HfSiC₂ in P6₃mc, #186
functional: PBEsol
remark: without LO-TO splitting
highest Γ-point phonon frequency: 817 cm-1